Simulation summary

We ran r²SCAN on Cu₂CdSn₃S₈ (R3̄m, #166) and found that its formation energy is -0.5 eV per atom. When 189Os Mössbauer spectroscopy of NaTlOsF₆ (P312, #149) is calculated with r²SCAN, the isomer shift against a source of ¹⁸⁹Ir (Os) is 1.54 mm/s. We ran r²SCAN+rVV10 on K(O₂)F₂ (C2/m, #12) and found that its electrons per atom (filled shells, K 3p) is 6.0, its band centre from the valence band top (filled shells, K 3p) is -9.47 eV, its electrons per atom (filled shells, O 2p) is 3.5, its band centre from the valence band top (filled shells, O 2p) is -6.23 eV, its electrons per atom (filled shells, F 2p) is 5.6 and its band centre from the valence band top (filled shells, F 2p) is -0.74 eV. When Sr₄SbAsBr₂ (P2/m, #10) is calculated with r²SCAN+rVV10 shifted to the HSE06 gap, the computed onset above band gap is 0.11 eV, the onset of direct absorption at 10 per μm is 2.32 eV, the direct absorption at 589 nm is 4.5 per μm and the efficiency of an ideal solar cell 0.5 μm thick by direct absorption is 26.0 %. We ran r²SCAN on B33 HfPt (Cmcm) and found that its shear modulus is 62.6 GPa, its Young's modulus is 169 GPa, its Poisson ratio is 0.35, its density is 16.6 g/cm³, its hydrostatic bulk modulus is 187 GPa and its universal anisotropy index is 1.8. We ran r²SCAN with spin–orbit coupling on ordered NBr₀.₅Cl₀.₅ (C2/c, #15) and found that its valence spin splitting is 0.00 meV, its valence spin splitting coefficient α is 0.00 eV Å, its conduction spin splitting is 0.00 meV and its conduction spin splitting coefficient α is 0.00 eV Å. We ran r²SCAN on Zr₆TiBi₂ (P6̄2m, #189) and found that its volume is 23 Å³ per atom. When Ni8GaAs2 (C2/m) is calculated with r²SCAN, the field gradient Vzz (Ga) is -4.09 ×10²¹ V/m², the field gradient's asymmetry (Ga) is 0.09, the quadrupole coupling size (Ga) is 16.9 MHz, the highest NQR line (Ga) is 8.47 MHz, the field gradient Vzz (As) is -4.93 ×10²¹ V/m² and the field gradient's asymmetry (As) is 0.66. We ran r²SCAN on Sr₂Pd₄Bi₃ (Cmce, #64) and found that its absorption of a small sphere in water (400 to 700 nm) is 21 μm²/μm³ and its absorption of a small sphere in water (700 to 1350 nm) is 7.1 μm²/μm³. When Li₃UTe₄ (P2/c, #13) is calculated with r²SCAN+rVV10, the electrons per atom (filled shells, U 6d) is 2.7, the electrons per atom (filled shells, U 5f) is 2.9, the band centre from the valence band top (filled shells, U 5f) is -0.85 eV, the electrons per atom (filled shells, Te 5s) is 1.7, the band centre from the valence band top (filled shells, Te 5s) is -10.19 eV and the electrons per atom (filled shells, Te 5p) is 4.6. We ran r²SCAN on YZr₂ (Cmcm, #63) and found that its reflectance (450 nm) is 58 %, its reflectance (550 nm) is 59 %, its reflectance (633 nm) is 60 % and its reflectance (650 nm) is 60 %. We ran r²SCAN on Ba₆Sr₂Au (Fm3̄m, #225) and found that its electrons outside the atoms per formula unit is 0.14. We ran r²SCAN on Ir₅Sn₇ (I4mm, #107) and found that its nearest neighbours (Ir–Sn) is 2.60 Å. When Li₂BaS₂ (I4/mmm, #139) is calculated with HSE, the computed band gap is 3.0 eV. When Nb₇Se₁₂ (C2/m, #12) is calculated with r²SCAN+rVV10, the mean Bader charge (Nb) is 1.42 e and the mean Bader charge (Se) is -0.83 e. When Nb₂CoSi₂ (Immm, #71) is calculated with r²SCAN, the permittivity at 633 nm (ε1) is 4.9 and the permittivity at 633 nm (ε2) is 23. When GdSiBO₅ (P3₁, #144) is calculated with r²SCAN, the mean Bader basin volume (Gd) is 14.3 Å³, the mean Bader basin volume (Si) is 2.8 Å³, the mean Bader basin volume (B) is 1.1 Å³ and the mean Bader basin volume (O) is 13.5 Å³. When SrMg₄In₄ (P4₂/nmc, #137) is calculated with r²SCAN, the volume is 27 Å³ per atom. We ran r²SCAN on Ca₂NiIr₃Sn₄ (P4̄m2, #115) and found that its sizes of spin moments (with spin-orbit coupling, Ni) is 0.29 μB and its net spin moment (with spin-orbit coupling) is 0.31 μB per formula unit. When Ir₂Zn₂B (Cmcm, #63) is calculated with r²SCAN, the mean interband ε2 from 800 to 2500 nm is 28. We ran r²SCAN on Y₆C₂NTe₃ (C2/m, #12) and found that its reflectance (450 nm) is 26 %, its reflectance (550 nm) is 35 %, its reflectance (633 nm) is 35 % and its reflectance (650 nm) is 35 %. When Cu₂NiO₂ (C2/c, #15) is calculated with r²SCAN+U, the nearest neighbours (Cu–O) is 1.84 Å and the nearest neighbours (Ni–O) is 1.95 Å. We ran r²SCAN+U+rVV10 on K2NiCl4 (I4/mmm) and found that its computed least direct gap is 3.21 eV. When ZrTiFe4 (F-43m) is calculated with r²SCAN, the field gradient Vzz (Zr) is 0.00 ×10²¹ V/m², the field gradient Vzz (Ti) is 0.00 ×10²¹ V/m², the field gradient Vzz (Fe) is -6.08 ×10²¹ V/m² and the field gradient's asymmetry (Fe) is 0.00.